Simulation summary

Crystal & Symmetry & Case & Theory & Remark & Result \\
\hline
free-standing (001) slab of monoclinic (P21/c) HfO$_{2}$ with 6 cation layers & - & bare 2×1 supercell of 53 Å² with 1 Be substituting for Hf and 1 O vacancy, dopants in cation layer 2 from the surface & LDA on r2SCAN+rVV10 geometries & not checked against measurements & E$_{sol}$(Be) per Be, wurtzite BeO absorbed, monoclinic HfO$_{2}$ expelled 1.924 eV per Be; change in E$_{vac}$(dopant side) − E$_{vac}$(far side) due to doping 0.43 eV \\
hydroxylated α-Al2O3(0001), with 15.3 bridging OH per nm² & - & O atom (in a molecule with no bond to the surface; bonded to C; accepting 2 H bonds from O) of intact adsorbed butanal, coverage 0.73 per nm² & PBEsol ΔSCF on r2SCAN+rVV10 geometries & not checked against measurements; less sure, as electrons probably drifted into a level that the hole pulls down & core-level O 1s binding-energy shift (relative to O bonded to C in gaseous butanal) -1.59 eV \\
a free-standing (101) film of 6 cation layers cut from anatase (I41/amd) TiO2 & - & 2×1 cell, bare, doped with 2 Lu for Ti and 1 O vacancy per 39 Å² cell, dopants in the outermost cation layer & one-shot HSE06 on r2SCAN+rVV10 orbitals and geometries & not checked against measurements & solution energy (taking up bixbyite Lu2O3 and giving off rutile TiO2) 0.934 eV per Lu \\
cubic CdMg$_{3}$Te$_{4}$ & P$\bar{4}$3m & Bi$_{\mathrm{Cd}}$, ordered phase of the alloy & r2SCAN+rVV10 & - & net atomic charge of Bi from Bader analysis, defect charge state +1 0.81 e; net atomic charge of Bi from Bader analysis, defect charge state 0 0.53 e; net atomic charge of Bi from Bader analysis, defect charge state -1 0.09 e \\
ligand-exchange pathway from GeCl$_{4}$ + GeH$_{4}$ to GeHCl$_{3}$ + GeH$_{3}$Cl in the gas phase & - & - & PW6B95-D3(BJ)//ωB97X-D3(BJ) & not checked against measurements & enthalpy of activation at 298 K (singlet pathway, from separated reactants) 172.7 kJ mol⁻¹ \\
H$_{3}$O⁺-assisted cleavage of the W–N bond in WO$_{2}$(OH)-NHWO$_{2}$OH (a model cluster for the oxidized tungsten nitride surface) by HF in water & - & via initial addition of the incoming ligand to the metal, 1 M etchant as a preformed complex, 3 added explicit waters & ωB97M-V/SMD//B3LYP-D4 & this method missed its lab check; includes the metal's uptake of water; the metal may hold too few waters; forms with a further bridge, which can be much lower, were left out & relative Gibbs energy of the pre-reactive complex (25 °C, separated reactants as zero) -50.1 kJ mol⁻¹; Gibbs free energy difference ΔG at 25 °C of transition state 1 (W-F formation accompanied by H transfer) with respect to the sum of the isolated reactants -36.0 kJ mol⁻¹; G$_{rel}$ of the intermediate after coordination of a new non-water ligand to the metal and before bond cleavage (25 °C, reference: separated reactants) -80.1 kJ mol⁻¹; free energy of the second transition state (W–N bond breaking) relative to the isolated reactants at 25 °C -49.2 kJ mol⁻¹; Gibbs free energy change from the separated reactants to the product complex at 25 °C -147.7 kJ mol⁻¹ \\
vitreous As$_{2}$Se$_{3}$ & - & reaction As-As + HCl → As-Cl + H-As of one molecule with one As-As bond, single bond picked as typical, 2.48 Å, attacked As with Se/As neighbour counts 2/1, leaving As with Se/As counts 2/1, angles 97° and 102° to the bond & transition-state theory on r2SCAN+rVV10 & not checked against measurements; a learned potential made the glass; may be several orders of magnitude too high; the attacked bond doesn't fully break; no tunnelling or back reaction & base-10 logarithm of the unimolecular rate constant in s⁻¹ for reaction of the pre-reactive complex at 25 °C -8.4; log10(r/s⁻¹) for the per-bond rate r at 25 °C and an equilibrium gas pressure of 1 bar -12.5 \\
acac loss from adsorbed Rh(acac)(CO)$_{2}$, giving Rh(CO)$_{2}$* and acac*, over Rh(111) at a precoverage of 7.6 CO per nm² & - & 1.57 nm² cell, acac: acetylacetonate & r2SCAN+rVV10//rev-vdW-DF2 & the same calculation in rev-vdW-DF2 missed its lab check on clean surfaces' barriers; the barrier may be far too high, as the path may not begin at the reactant's lowest pose; the barrier may be far too high, as the top wasn't joined to the reactant; no saddle, as the path falls straight to the products; the slab's lower magnetic state isn't used & barrier along the proposed path, relative to the adsorbed reactant 1.15 eV; energy of the highest point on the proposed path relative to the gas-phase reactant -1.81 eV \\
hexagonal BN & - & (B$_{\mathrm{N}}$ + B$_{\mathrm{N}}$) complex, at the measured lattice, charge +1, spin 1/2, about Cs symmetry, nucleus: B with 3 N at 1.40 to 1.43 Å, 3.83 Å from the atom with the most spin & r2SCAN on HSE06 geometries & - & ¹¹B quadrupolar coupling constant C$_{Q}$ 3.96 MHz; spin density integrated over the atom's Voronoi cell -0.001 electrons \\
m-ZrO$_{2}$ & - & Pt$_{\mathrm{Zr}}$, total spin moment of 1 μB in the -1 charge state and 0 μB in the -2 charge state, with a metastable structure in the -2 charge state & DD-r2SCAN & one charge is never the lowest (negative U); such values missed their lab check & reorganisation energy λ for q = -1, starting at the q = -2 equilibrium geometry 1.27 eV; electron–phonon coupling strength (Huang–Rhys factor) in charge state -1, from the geometry of charge state -2 31; effective mode energy in charge state -1, one-dimensional -1/-2 configuration coordinate 36 meV; reorganisation energy λ for q = -2, starting at the q = -1 equilibrium geometry 1.19 eV; electron–phonon coupling strength (Huang–Rhys factor) in charge state -2, from the geometry of charge state -1 34; effective mode energy in charge state -2, one-dimensional -1/-2 configuration coordinate 30 meV \\
amorphous 1:3:2 indium-gallium-zinc oxide & - & O atom (bonded to 2 Ga and 1 Zn; 3.76 Å from the defect) at interstitial H (charge -1; as a hydroxyl; nearest metals Ga at 2.4 Å, Ga at 2.7 Å, Ga at 2.7 Å, Zn at 2.7 Å and Zn at 2.7 Å) & DFT-r2SCAN & such values missed their lab check; a learned potential made the glass; metals trap two of the electrons, and in HSE06 such forms are almost never as stable as charge +1; includes a lasting rearrangement of the glass; the sign means little, as η is near 1 & C_Q(¹⁷O) -4.23 MHz; quadrupole asymmetry parameter η 0.94 \\
cubic AlOs & Pm$\bar{3}$m & vacancy-assisted Re migration, from substitutional Re on the Os sublattice plus an Os vacancy, the most stable pair having Re on an Al site & PBEsol on r2SCAN geometries & the same calculation in r2SCAN missed its lab check; an upper bound & activation energy of diffusion at a fixed vacancy concentration 2.91 eV \\